Within rev-vdW-DF2, As substituting for one Si atom at a depth of 4.1 Å in Si-terminated NbSi₂(101̄2) is found to have an As height above the topmost atoms of the clean surface of -4.13 angstrom, a shift of As from its lattice site of 0.01 angstrom, a d_min(As–Nb) of 2.58 angstrom, a d_min(As–Si) of 2.65 angstrom, a Bader charge of the arsenic atom of -0.70 e and a greatest distance moved by a host atom of 0.09 angstrom. Within rev-vdW-DF2, substitutional As at a top-layer Co site of the Co/Si-terminated CoSi₂(110) surface is found to have an As height above the topmost atoms of the clean surface of 0.45 angstrom, a shift of As from its lattice site of 0.45 angstrom, a d_min(As–Si) of 2.65 angstrom, a Bader charge of the arsenic atom of -0.55 e and a greatest distance moved by a host atom of 0.36 angstrom. Within rev-vdW-DF2, the Si/Ti-terminated (131) surface of C54-type TiSi₂ containing one As-on-Ti point defect 4.6 Å deep (axes a < b < c) is found to have an As height above the topmost atoms of the clean surface of -4.39 angstrom, a shift of As from its lattice site of 0.55 angstrom, a d_min(As–Si) of 2.39 angstrom, a d_min(As–Ti) of 2.90 angstrom, a Bader charge of the arsenic atom of -0.56 e and a greatest distance moved by a host atom of 0.32 angstrom. one As atom filling a monovacancy 3.1 Å beneath the W(100) surface was studied in rev-vdW-DF2, where its As height above the topmost atoms of the clean surface equals -3.17 angstrom, its shift of As from its lattice site equals 0.09 angstrom, its d_min(As–W) equals 2.69 angstrom, its Bader charge of the arsenic atom equals -0.54 e and its greatest distance moved by a host atom equals 0.05 angstrom. As in place of one Al atom in the top plane of the Al-terminated RuAl(100) surface was studied in rev-vdW-DF2, where its As height above the topmost atoms of the clean surface equals 0.32 angstrom, its shift of As from its lattice site equals 0.32 angstrom, its d_min(As–Ru) equals 2.57 angstrom, its d_min(As–Al) equals 3.05 angstrom, its Bader charge of the arsenic atom equals -0.18 e and its greatest distance moved by a host atom equals 0.07 angstrom. Within rev-vdW-DF2, Ni-terminated δ-Ni₂Si(100) with As substituted for one Si atom 3.5 Å below the surface (axes b < a < c) is found to have an As height above the topmost atoms of the clean surface of -3.36 angstrom, a shift of As from its lattice site of 0.17 angstrom, a d_min(As–Ni) of 2.29 angstrom, a Bader charge of the arsenic atom of -0.07 e and a greatest distance moved by a host atom of 0.25 angstrom. Within rev-vdW-DF2, As in place of one Mo atom 1.4 Å below the Mo(100) surface is found to have an As height above the topmost atoms of the clean surface of -1.18 angstrom, a shift of As from its lattice site of 0.47 angstrom, a d_min(As–Mo) of 2.47 angstrom, a Bader charge of the arsenic atom of -0.67 e and a greatest distance moved by a host atom of 0.29 angstrom. Cu(100) with one top-layer Cu atom replaced by As was studied in rev-vdW-DF2, where its As height above the topmost atoms of the clean surface equals 0.28 angstrom, its shift of As from its lattice site equals 0.28 angstrom, its d_min(As–Cu) equals 2.57 angstrom, its Bader charge of the arsenic atom equals -0.29 e and its greatest distance moved by a host atom equals 0.07 angstrom. the θ-CuAl₂(001) slab with one As atom substituted at the Cu site 1.0 Å below its Al-terminated surface (As relaxes off the site) was studied in rev-vdW-DF2, where its As height above the topmost atoms of the clean surface equals 1.29 angstrom, its shift of As from its lattice site equals 2.27 angstrom, its d_min(As–Al) equals 2.60 angstrom, its Bader charge of the arsenic atom equals -1.61 e and its greatest distance moved by a host atom equals 0.11 angstrom. Within rev-vdW-DF2, As substituting for one Si atom at a depth of 4.5 Å in Si-terminated IrSi(011) (axes b < a < c) (remark: a whole plane shifted sideways, so it may depend on the slab's size) is found to have an As height above the topmost atoms of the clean surface of -4.46 angstrom, a shift of As from its lattice site of 0.28 angstrom, a d_min(As–Ir) of 2.46 angstrom, a d_min(As–Si) of 2.84 angstrom, a Bader charge of the arsenic atom of 0.28 e and a greatest distance moved by a host atom of 0.37 angstrom. As in place of one Co atom 1.9 Å below the ferromagnetic Co(0001) surface was studied in rev-vdW-DF2, where its As height above the topmost atoms of the clean surface equals -1.96 angstrom, its shift of As from its lattice site equals 0.02 angstrom, its d_min(As–Co) equals 2.49 angstrom, its Bader charge of the arsenic atom equals -0.20 e, its change in the slab's magnetic moment equals -2.8 μB and its greatest distance moved by a host atom equals 0.07 angstrom. a single As-for-Pt substitution 4.0 Å under the terminating Si plane of PtSi(011) (axes b < a < c) was studied in rev-vdW-DF2, where its As height above the topmost atoms of the clean surface equals -3.95 angstrom, its shift of As from its lattice site equals 0.33 angstrom, its d_min(As–Si) equals 2.39 angstrom, its d_min(As–Pt) equals 2.77 angstrom, its Bader charge of the arsenic atom equals -0.37 e and its greatest distance moved by a host atom equals 0.25 angstrom. one As atom filling a monovacancy 2.3 Å beneath the Pt(111) surface was studied in rev-vdW-DF2, where its As height above the topmost atoms of the clean surface equals -1.83 angstrom, its shift of As from its lattice site equals 0.47 angstrom, its d_min(As–Pt) equals 2.54 angstrom, its Bader charge of the arsenic atom equals 0.64 e and its greatest distance moved by a host atom equals 0.12 angstrom. a single As-for-Ti substitution 4.0 Å under the terminating Al plane of Al₃Ti(110) (As relaxes off the site) was studied in rev-vdW-DF2, where its As height above the topmost atoms of the clean surface equals -2.71 angstrom, its shift of As from its lattice site equals 1.32 angstrom, its d_min(As–Al) equals 2.56 angstrom, its d_min(As–Ti) equals 3.02 angstrom, its Bader charge of the arsenic atom equals -1.52 e and its greatest distance moved by a host atom equals 0.96 angstrom. Within rev-vdW-DF2, As in place of one Mo atom 3.1 Å below the Si-terminated tetragonal MoSi2(112) surface (As relaxes off the site) is found to have an As height above the topmost atoms of the clean surface of -2.23 angstrom, a shift of As from its lattice site of 0.85 angstrom, a d_min(As–Si) of 2.58 angstrom, a d_min(As–Mo) of 2.69 angstrom, a Bader charge of the arsenic atom of -0.32 e and a greatest distance moved by a host atom of 0.99 angstrom. Within rev-vdW-DF2, one As atom filling a monovacancy 2.2 Å beneath the Nb(110) surface is found to have an As height above the topmost atoms of the clean surface of -2.41 angstrom, a shift of As from its lattice site of 0.17 angstrom, a d_min(As–Nb) of 2.77 angstrom, a Bader charge of the arsenic atom of -1.03 e and a greatest distance moved by a host atom of 0.08 angstrom. As substituting for one Si atom at a depth of 1.9 Å in Si-terminated TaSi₂(101̄2) was studied in rev-vdW-DF2, where its As height above the topmost atoms of the clean surface equals -1.81 angstrom, its shift of As from its lattice site equals 0.10 angstrom, its d_min(As–Si) equals 2.56 angstrom, its d_min(As–Ta) equals 2.56 angstrom, its Bader charge of the arsenic atom equals -0.78 e and its greatest distance moved by a host atom equals 0.25 angstrom. As in place of one Si atom in the top plane of the Si-terminated tetragonal WSi2(112) surface was studied in rev-vdW-DF2, where its As height above the topmost atoms of the clean surface equals 0.33 angstrom, its shift of As from its lattice site equals 0.44 angstrom, its d_min(As–Si) equals 2.52 angstrom, its d_min(As–W) equals 2.72 angstrom, its Bader charge of the arsenic atom equals -0.26 e and its greatest distance moved by a host atom equals 0.26 angstrom. Within rev-vdW-DF2, As in place of one Ir atom in the top plane of the stepped Ir(211) surface is found to have an As height above the topmost atoms of the clean surface of 0.06 angstrom, a shift of As from its lattice site of 0.09 angstrom, a d_min(As–Ir) of 2.67 angstrom, a Bader charge of the arsenic atom of 0.19 e and a greatest distance moved by a host atom of 0.09 angstrom.